DFT results

1. K3H2F in Immm, at a pressure of 3 GPa: GGA-PBEsol lowest optical phonon at the zone centre (negative if imaginary) 108.0 cm⁻¹, mean electronic relative permittivity 2.610, long-wavelength refractive index (mean over directions) 1.615
2. FrFeF6 in R-3: HISS shear modulus (Hill average) 4.73 GPa, Young's modulus (Hill average) 11.32 GPa, elastic constant C11 12.21 GPa, elastic constant C12 0.25 GPa, elastic constant C13 2.70 GPa, elastic constant C33 24.54 GPa
3. WTiS2Se2 in P-6m2, on the lattice of WNbS2Se2: LDA density of states within about 0.2 eV of the Fermi level 0.214 states/eV per atom
4. ZnPtTiMg in F-43m: PET-OMat-S (machine-learned potential) shear modulus (Hill average) 48.16 GPa, Young's modulus (Hill average) 127.5 GPa, elastic constant C11 150.8 GPa, elastic constant C12 105.1 GPa, elastic constant C44 78.96 GPa, Poisson's ratio (Hill average) 0.323
5. rhombohedral boron nitride: rev-vdW-DF2 lowest optical phonon at the zone centre (negative if imaginary) 741.0 cm⁻¹, mean lattice thermal conductivity at 300 K 241.2 W/(m K), mean lattice thermal conductivity at 300 K with a single isotope of each element 292.0 W/(m K) [experiment: BN (cubic, F-43m): thermal conductivity = 6 W/(cm K) (300 K)]
6. CoNiCu2 in P4/mmm: MACE-MPA-0 (machine-learned potential) formation energy 0.13 eV per atom
7. NiRhSrBaO6 in F-43m: PET-OMat-S (machine-learned potential) volume 13.0 Å³ per atom
8. A15 SnV3 in Pm-3n: CHGNet 0.3.0 (machine-learned potential) (remark: without LO-TO splitting) highest zone-center phonon frequency 213 cm⁻¹